DFT results

## pristine β-Si3N4(0001), N atom (in H6NSi3; bonded to 3 Si) of reacted trisilylamine (split into H6NSi3 (on N and Si) and 3 × H (on Si)), adsorbed at an areal density of 0.67/nm²
r²SCAN on r²SCAN+rVV10 geometries results
remark: the surface is metastable, as it has a lower form; other products may be lower
atoms-in-molecules (AIM) charge on N in the ground state: -2.30 e
Bader atomic charge q(N) in the core-hole final state, hole charge counted: -1.72 e
Bader electrons gained by the adsorbate upon core-hole creation (overestimates the charge transfer): 0.28

## Ru2Al3 (I4/mmm), dissolved In, rich limits set by the pure elements or spontaneous vacancies, ignoring other compounds
PBEsol on r²SCAN geometries results
remark: the same calculation in r2SCAN missed its lab check; this route is in doubt
equilibrium activation energy Q for diffusion via Ru vacancies in the Ru-rich limit, measured from its lowest-energy site: 7.29 eV
activation energy for Al-vacancy-mediated diffusion at equilibrium under Ru-rich conditions, referenced to the most stable site: 3.09 eV
activation energy for Ru-vacancy-mediated diffusion at equilibrium under Al-rich conditions, referenced to the most stable site: 3.75 eV
equilibrium activation energy Q for diffusion via Al vacancies in the Al-rich limit, measured from its lowest-energy site: 5.14 eV

## amorphous Ga-Zn oxide (Ga:Zn = 1:2), Ga atom (neighbours O at 1.87, 1.89, 1.95 and 2.12 Å; H at 1.73 Å; nearest metal Zn at 2.69 Å; 1.73 Å from the defect) at an O vacancy holding one H (charge +1; as H on metal; the missing O was bonded to 2 Ga and 1 Zn; nearest metals Zn at 1.9 Å, Ga at 2.0 Å, Ga at 2.4 Å, Zn at 3.2 Å and Ga at 3.3 Å)
LAK on r²SCAN geometries results
remark: such values missed their lab check; a learned potential made the glass
⁷¹Ga quadrupole coupling constant (C_Q): -24.9 MHz
asymmetry parameter of the nuclear quadrupole interaction: 0.47

## amorphous SiO2 sandwiched between TaN(001) electrodes with 4.0 additional O atoms/nm², O atom (bonded to 1 Si at 1.64 Å and 1 Ta at 1.91 Å with an angle of 134°; 2.5 Å from the defect's centre; 2.0 Å into the amorphous SiO2 from the electrode's outer plane) at an O vacancy (3.9 Å into the amorphous SiO2 from the electrode's outer plane) in a stack
LAK ΔSCF on r²SCAN geometries results
remark: atoms' shifts narrowly missed their lab check; one small model of the interface; the shift's zero is unsure by a few tenths of an eV
O 1s binding energy shift with respect to the average in defect-free amorphous SiO2 at 3–5.5 Å from the metal: -1.42 eV